First-principles data

CCSD(T) with measured sublimation enthalpies and rev-vdW-DF2's formation energy of the solid predicts that the reaction 4 Al(CH3)3(g) + 1/2 [ScI3]2(g) → Al3Sc(s) + AlI3(g) + 6 C2H6(g) has an enthalpy of reaction at 298 K of -2.66 eV.
r2SCAN+rVV10 predicts that a single Na adatom on monolayer MoTe2 has a shortest adatom–Te bond length at the saddle point of the hop with the lowest activation energy of 2.99 Å, a saddle-point height over the outermost atom of the clean surface, lowest-energy hopping path of 2.33 Å, a QTAIM (Bader) charge at the saddle point of the lowest-barrier hop of 0.88 e and a magnitude of the adatom's Hirshfeld spin moment at the transition state of the lowest-barrier hop of 0.00 μB.
PBEsol on rescaled r2SCAN geometries gives a S interstitial (S_i) in IrO2 (P4_2/mnm) (ground-state configuration, S kicks out O and occupies its site, 1 O neighbours, host O off lattice sites, μ_S from S2(g)) (remark: not checked against measurements) a heat of solution without zero-point correction of 3.30 eV and an E_sol incl. r2SCAN ZPE of 3.38 eV.
RPBE//rev-vdW-DF2 gives the reaction SiF3I* → SiF3* + I* on Si-terminated ZrSi2(021) (axes c < a < b) (remark: not checked against measurements) a reaction energy relative to isolated adsorbed species, without coadsorbate interactions of -1.42 eV.
r2SCAN+rVV10 predicts that polar o-phase (Pca21) Hf0.5Zr0.5O2 containing uncompensated O vacancies at a site concentration of 3.12% (Hf16Zr16O62 SQS supercell, one configuration, matched to the polar phase's (001) plane at -2% biaxial strain, own lowest-energy orientation) has a V per cation of 33.41 Å3 and an average in-plane normal stress, (σ_1 + σ_2)/2, tension positive of 0.1 GPa.
r2SCAN on HSE06 geometries gives the Ga-vacancy pair (Ga_Al–V_O) in theta-Al2O3 (charge +1, spin 1/2, on the Al site with 4 O at a mean 1.77 Å and the O site with 3 Al at a mean 1.83 Å, about Cs symmetry, nucleus: O with 1 Ga at 1.87 Å and 3 Al at 1.92 to 1.97 Å, 1.87 Å from the atom with the most spin) (remark: this charge is never the stable one; in a test radical the isotropic part was over 25% off the all-electron value) an a_iso(¹⁷O) of -21.6 MHz and an axial component of the ¹⁷O hyperfine tensor, (A∥ − A_iso)/2 of -6.43 MHz.
PBEsol gives polar orthorhombic ZrO2 (space group Pca2_1) with 6.25% of the cations replaced by Mg and 12.5% by Nb (fully relaxed, single Zr26Nb4Mg2O64 SQS) (remark: not checked against measurements) an average high-frequency dielectric constant ε_∞ of 5.62.
r2SCAN predicts that vacancy-assisted diffusion of substitutional C on O sites in zircon (ZrSiO4) (path: the lowest for long-range travel, charge -2) (remark: a rival form or path lies close; not checked against measurements) has an E_m(ΔV/V_0 = -1.5%, hydrostatic strain) of 3.768 eV, an E_m(ΔV/V_0 = +1.5%, hydrostatic strain) of 4.212 eV, a migration barrier E_m (ε_biaxial = -2%, (001) plane) of 3.203 eV, a migration barrier E_m (ε_biaxial = +2%, (001) plane) of 4.658 eV, a migration energy at -1% strain under uniaxial stress along [100], most favorable orientation of 3.829 eV and a migration energy at +1% strain under uniaxial stress along [100], most favorable orientation of 4.180 eV.
rev-vdW-DF2 gives SiH4 adsorbed on Co/Si-terminated CoSi(100) precovered with 1.3 iPr-amd per nm² (1.56 nm² cell, iPr-amd: N,N'-diisopropylacetamidinate) (remark: it may split as it lands) a shortest Si–Co bond length between adsorbate and surface of 2.29 Å, a shortest H–Co bond length between adsorbate and surface of 1.51 Å and a largest Si-H bond length inside the adsorbate of 1.87 Å.
PBE0-D4//rev-vdW-DF2 gives the sublimation 1/2 Ga2(C4H7O3)2(Me)4(s) → GaC6H13O3(g) (C4H7O3 has SMILES COC(=O)C(C)[O-]) (molecular solid, space group P21, 2 formula units in the primitive cell) (remark: the same calculation in rev-vdW-DF2 missed its lab check on differences between like compounds) a sublimation energy at 0 K without ZPE of 114.7 kJ/mol and a ΔH_sub(298 K) of 108.6 kJ/mol.
detailed balance with unit sticking on RPBE//rev-vdW-DF2 gives Ni(dmap)2 adsorbed on Ni/Si-terminated NiSi(010) (axes b < a < c) (dmap: 1-dimethylamino-2-propoxide) (remark: the same calculation in rev-vdW-DF2 missed its lab check on binding energies; some starts fell apart, so it may be short-lived; may include a sideways shift of the top layer, which this method favours) a log10 k_des (s⁻¹) at 200 °C of 1.4, a log10 k_des (s⁻¹) at 300 °C of 4.2 and a log10 k_des (s⁻¹) at 400 °C of 6.1.
HSE06 on r2SCAN geometries predicts that an In atom (bonded to 6 O; 3.65 Å from the defect) at interstitial H (charge -1; as a hydroxyl; nearest metals In at 2.7 Å, In at 2.8 Å, Zn at 2.9 Å, In at 3.2 Å and In at 3.3 Å) in a-In–Ga–Zn–O with cation ratio In:Ga:Zn = 10:1:1 (remark: such values missed their lab check, which had only other elements; a learned potential made the glass; it may ionize in a larger cell; metals trap two of the electrons, and in HSE06 such forms are almost never as stable as charge +1) has a C_Q (e²qQ/h) of ¹¹⁵In of 290 MHz.
r2SCAN predicts that an O atom (neighbours Ga at 1.86 Å (which has 4 O), Zn at 1.93 Å (4 O), Zn at 2.10 Å (4 O), Ga at 2.14 Å (3 O); 2.77 Å from the defect) at an O vacancy holding one H (charge -1; as H on metal; the missing O was bonded to 3 Ga; nearest metals Ga at 1.5 Å, Ga at 1.9 Å, Ga at 2.0 Å, Zn at 2.5 Å and Zn at 3.4 Å) in a-GaZnO (Ga:Zn = 1:2) (remark: not checked against measurements; a learned potential made the glass; it may ionize in a larger cell; metals trap two of the electrons, and in HSE06 such forms are almost never as stable as charge +1; without the cell's charged background, about 0.2 eV higher per unit of positive charge; with the core hole its sign may differ) has an initial-state ΔBE(O 1s) vs. the O mean in the defect-free film of -0.31 eV and an O 1s binding energy shift without final-state effects, relative to the same atom in the absence of the defect of -0.49 eV.
r2SCAN predicts that the Cl-P pair (Cl_Te–P_Te) in sphalerite-type CdTe (charge state 0) has a Te Bader charge averaged over 2 atoms located 6.0 Å from the center of the defect of -0.59 e, a Te Bader charge averaged over 3 atoms located 6.1 Å from the center of the defect of -0.60 e, a Bader partial charge q on one tellurium atom lying 6.9 Å from the defect center of -0.59 e and a Bader partial charge q on one tellurium atom lying 7.0 Å from the defect center of -0.60 e.
r2SCAN+rVV10 gives S_1 on W(211) (remark: this method missed its lab check on barriers; the program warned about an electronic state; the slab's magnetism may be an artefact) a lowest hopping diffusion barrier of 0.300 eV and a ΔE_hop, second easiest direction of 0.460 eV.
r2SCAN predicts that the Ca-H pair (Ca_Al–H_i) in wurtzite AlN (charge 0, Cs symmetry, local vibrational mode: the highest of 3, mainly a stretch of N-H) has a H→D isotope shift of the defect's harmonic vibrational frequency of -912.7 cm-1, a harmonic H/D frequency ratio with the defect's H replaced by D of 1.371 and a harmonic wavenumber shift Δν for ¹⁵N-for-¹⁴N substitution at one nitrogen atom 1.02 Å from the defect's hydrogen of -6.9 cm-1.
HSE06 on r2SCAN geometries gives a Ga atom (bonded to 4 O at 1.79 to 1.87 Å) in non-crystalline Ga2O3 (melt-quench model no. 5, without defects) (remark: such values missed their lab check; a learned potential made the glass; the sign means little, as η is near 1) a gallium-71 quadrupolar coupling C_Q of -15.9 MHz.
transition-state theory on HSE06-D3(BJ)//r2SCAN+rVV10 gives the reaction O-SnMe3* + NH3 → O-SnMe2(NH2)* + CH4 (co-reactant's ligand exchange; following O-H* + SnMe4 → O-SnMe3* + CH4; the grafted Sn is bonded to one O of the surface) on α-cristobalite SiO2(101) with 4.9 single silanols per nm² (1.63 nm² cell) (remark: r2SCAN+rVV10 missed its lab check on barriers; a higher saddle may lie on the way) a log10 of the first-order rate constant in s⁻¹ for barrier crossing from the adsorbed state at 300 °C of -3.3 and a log10 of the first-order rate constant in s⁻¹ for barrier crossing from the adsorbed state at 400 °C of -1.1.
HSE06 predicts that a V_N–H pair near the Al2O3/Al0.25Ga0.75N(0001) heterointerface (in the Al0.25Ga0.75N, 1.5 Å away from interface 1 with Al2O3, gallium face (0001)) (remark: one site in one model; its depth differs with its charge; this method missed its lab check) has an isotropic Ga-69 hyperfine coupling constant of the atom with the largest spin density, charge state -1 of 2324.1 MHz.
G0W0@ωB97X-D3(BJ)//ωB97X-D3(BJ) gives gaseous IrO2Br (name: bromodioxoiridium) (remark: not checked against measurements) a binding energy of occupied level 7, counted from the highest, with levels of like energy grouped of 14.1 eV, a binding energy of occupied level 8, counted from the highest, with levels of like energy grouped of 14.8 eV, a binding energy of occupied level 9, counted from the highest, with levels of like energy grouped of 16.0 eV, a binding energy of occupied level 10, counted from the highest, with levels of like energy grouped of 16.6 eV, a binding energy of occupied level 11, counted from the highest, with levels of like energy grouped of 17.0 eV and a binding energy of occupied level 12, counted from the highest, with levels of like energy grouped of 24.8 eV.
r2SCAN gives an O atom (neighbours Ga at 1.83 Å (which has 4 O), Ga at 1.84 Å (4 O), Ga at 1.93 Å (4 O); 3.35 Å from the defect) at an O vacancy holding one H (charge +1; as H on metal; the missing O was bonded to 1 Ga and 2 Zn; nearest metals Zn at 1.7 Å, Zn at 2.0 Å, Ga at 2.9 Å, Ga at 3.0 Å and Ga at 3.4 Å) in a-GaZnO (Ga:Zn = 1:1) (remark: such values missed their lab check; a learned potential made the glass) a ¹⁷O QCC (C_Q) of 4.21 MHz and an electric field gradient asymmetry parameter of 0.17.
transition-state theory on rev-vdW-DF2//r2SCAN+rVV10 gives the reaction CH3* → CH2* + H* (decomposition of an adsorbed fragment; the group's H moves to a surface C atom that is bonded to its site) at two bonded surface atoms (C-CH3 and bare C) on otherwise H-terminated diamond(110) (lateral cell size 1.07 nm²) (remark: r2SCAN+rVV10 missed its lab check on barriers) a barrier-crossing rate constant at 700 °C expressed as log10(k/s⁻¹) of 5.7, a barrier-crossing rate constant at 900 °C expressed as log10(k/s⁻¹) of 7.0 and a barrier-crossing rate constant at 1100 °C expressed as log10(k/s⁻¹) of 7.9.
r2SCAN predicts that the N-H pair (N_O–H_i) in cubic Y2O3 (Ia-3) (charge 0, C1 symmetry, local vibrational mode: the 2nd highest of 3, a bend or wag of H across its bond to N) has a fraction of the mode's kinetic energy localized on the defect's H atom of 0.96, a fraction of the mode's kinetic energy localized on the defect's N atom of 0.02 and a vibration angle of the defect's H atom from a ⟨111⟩ direction of 25 deg.
r2SCAN-D4//ωB97X-D3(BJ) predicts that gaseous Co(CH3N(CH3)NH)(acac) (acac: acetylacetonate) (remark: a ground state's spin is unsure) has a doublet energy relative to the quartet state of -24.7 kJ/mol.
detailed balance with unit sticking on optB88-vdW//rev-vdW-DF2 gives Al(EtCp)Cl2 adsorbed on Al-terminated Ni2Al3(10-11) (remark: the same calculation in rev-vdW-DF2 missed its lab check on binding energies) a log10 k_des (s⁻¹) at 200 °C of -10.9, a log10 k_des (s⁻¹) at 300 °C of -6.1 and a log10 k_des (s⁻¹) at 400 °C of -2.7.
optB86b-vdW on r2SCAN geometries predicts that migration of the Zn interstitial in NbC (Fm-3m) (remark: not checked against measurements) has a 3D migration barrier of 2.15 eV and a transition-state solution energy of Zn, highest saddle, vs. elemental bulk Zn of 9.24 eV.
optB88-vdW//rev-vdW-DF2 gives the reaction H2* → 2 H* on Si-terminated NiSi2(111) precovered with 13.0 Ni per nm² (lateral cell area: 1.15 nm²) (remark: the same calculation in rev-vdW-DF2 missed its lab check on clean surfaces' barriers; it binds differently on the clean surface) a ΔE_a,app (covered − clean), with gas-phase reference states of -0.69 eV.
transition-state theory on rev-vdW-DF2//r2SCAN+rVV10 gives the reaction N-AlMe(OiPr)* + N2H4 → N-Al(OiPr)(NHNH2)* + CH4 (co-reactant's ligand exchange; following N-H* + AlMe2(OiPr) → N-AlMe(OiPr)* + CH4; the grafted Al is bonded to one N and two NH2 of the surface) on β-Si3N4(0001) with 6.0 NH2 and 6.0 NH per nm² (1.50 nm² cell) (remark: r2SCAN+rVV10 missed its lab check on barriers; a lower path may exist) a decadic logarithm of the rate of passage over the barrier (s⁻¹ per empty site) starting from gas at 1 Torr and 100 °C of -6.4, a decadic logarithm of the rate of passage over the barrier (s⁻¹ per empty site) starting from gas at 1 Torr and 200 °C of -4.4, a decadic logarithm of the rate of passage over the barrier (s⁻¹ per empty site) starting from gas at 1 Torr and 300 °C of -3.0, a decadic logarithm of the rate of passage over the barrier (s⁻¹ per empty site) starting from gas at 1 Torr and 400 °C of -2.1, a log10 of the first-order rate constant in s⁻¹ for barrier crossing from the adsorbed state at 100 °C of -1.9 and a log10 of the first-order rate constant in s⁻¹ for barrier crossing from the adsorbed state at 200 °C of 1.3.
LAK on r2SCAN geometries gives an O atom (bonded to 1 In and 2 Ga; 2.68 Å from the defect) at interstitial H (charge -1; as H on metal; nearest metals Ga at 1.6 Å, In at 2.3 Å, In at 2.9 Å, In at 3.5 Å and In at 3.6 Å) in a-InGaO (In:Ga = 2:1) (remark: such values missed their lab check; a learned potential made the glass; usually not the lowest form at this charge; includes a lasting rearrangement of the glass) a ¹⁷O QCC (C_Q) of 4.30 MHz.
DD-PBE0 on HSE06 geometries predicts that the Te-Zn pair (Te_Si–Zn_Si) in diamond cubic Si (charge +1, spin 1/2, about Cs symmetry, nucleus: Si with 4 Si at 2.36 to 2.37 Å, 2.36 Å from the atom with the most spin, mean of 2 alike) (remark: probably depends on the cell's size) has a spin-up minus spin-down electron count in the atom's Voronoi cell of 0.031 electrons.
DD-RSH-CAM predicts that a Ca dopant on a Bi site (Ca_Bi) in BiSbTe3 (P2/m) (alloy with an ordered atomic arrangement) (remark: this method missed its lab check) has a highest stable charge state of 0.00 e and a minimum stable charge q_min of -1 e.
HSE06 on r2SCAN geometries gives an In atom (neighbours O at 2.08, 2.13, 2.16, 2.17 and 2.19 Å; nearest metal Ga at 3.07 Å; 2.22 Å from the defect) at an O vacancy with one H 3.3 Å away (charge 0; as H on metal; the missing O was bonded to 1 In, 1 Ga and 1 Zn; the metals nearest to the vacant site are In at 1.7 Å, Zn at 2.1 Å, In at 2.2 Å, Ga at 3.4 Å and In at 3.5 Å) in a-In–Ga–Zn–O with cation ratio In:Ga:Zn = 2:1:2 (remark: not checked against measurements; a learned potential made the glass; this method's Ga and In couplings were 30 to 70% too small in two measured radicals; the isotropic part lacks core polarization; this form is never the stable one in HSE06) a ¹¹⁵In hyperfine tensor average (A_xx + A_yy + A_zz)/3 of 353 MHz, a smallest-magnitude principal value of the ¹¹⁵In hyperfine tensor of 326 MHz, a second-strongest principal hyperfine coupling to the indium-115 nucleus of 328 MHz and an A_max(¹¹⁵In) (hyperfine principal value of largest magnitude) of 404 MHz.